Formula & Symmetry & Case & Functional & E_form [eV per atom] & experimental value \\
\hline
orthorhombic YGdO3 & Pnma, orthorhombic & - & r2SCAN meta-GGA & -3.67 & - \\
CaxSr1−xNi4O8 (x = 0.7) & R-3m, rhombohedral & random mixed crystal & r²SCAN+U & -1.26 & - \\
W1.25Nb3.75Si3 & I4/mcm, tetragonal & random mixed crystal & r2SCAN meta-GGA & -0.56 & - \\
Ag2BeSiTe4 & I-4 & - & r²SCAN+rVV10 & -0.17 & - \\
rhombohedral IrCoCa2 & R3m, rhombohedral & - & r²SCAN+rVV10 & -0.17 & - \\
MnSn2F6 & P-3m1 & - & r²SCAN+U+rVV10 & -2.52 & - \\
Ir1−xCux (x = 0.508) & Fm-3m, cubic & random mixed crystal & r2SCAN meta-GGA & 0.11 & - \\
Mg0.886Zn0.114Te & P63mc & random alloy & r²SCAN+rVV10 & -0.97 & - \\
YBiIr2O7 & Fd-3m, cubic & random mixed crystal & r2SCAN meta-GGA & -1.71 & - \\
tetragonal NiCoCaSi2 & I-4m2, tetragonal & - & r2SCAN meta-GGA & -0.60 & - \\
Ga7BN8 & Cm & - & r2SCAN meta-GGA & -0.61 & - \\
B1 YN & - & - & r2SCAN meta-GGA & -1.96 & formation enthalpy = -301 kJ/mol (298 K) \\
LuNbxTa1−xO4 (x = 0.1) & C2/c, monoclinic & random mixed crystal & r2SCAN meta-GGA & -3.51 & - \\
monoclinic PdSO3 & C2/m, monoclinic & - & r²SCAN+rVV10 & -0.91 & - \\
Ni0.667Mn2.333V2O8 & Cmce, orthorhombic & random mixed crystal & r²SCAN+U & -2.21 & - \\
1T-ZrSe2 & P-3m1 & - & r²SCAN+rVV10 & -1.57 & - \\
Y0.25Sc0.75VO4 & I41/a & random alloy & r2SCAN meta-GGA & -3.15 & - \\
chalcopyrite AlAgTe2 & - & - & r²SCAN+rVV10 & -0.40 & - \\
HfxZr1−xS2 (x = 0.114) & P-3m1, trigonal & random mixed crystal & r²SCAN+rVV10 & -1.80 & - \\
triclinic Cr2CuO6 & P-1, triclinic & - & r2SCAN meta-GGA & -1.62 & - \\
cubic ordered Ga0.875Al0.125As & F-43m, cubic & - & r2SCAN meta-GGA & -0.47 & - \\
triclinic Ti5O9 & P1, triclinic & - & r²SCAN+U & -3.24 & Ti5O9 (P-1): formation enthalpy = -4319.5 kJ/mol, or -3.1978 eV/atom (298 K) \\
AlN1−xSbx (x = 0.033) & P63mc, hexagonal & random mixed crystal & r2SCAN meta-GGA & -1.48 & - \\
Cu2PS5 & P1 & - & r²SCAN+rVV10 & -0.20 & - \\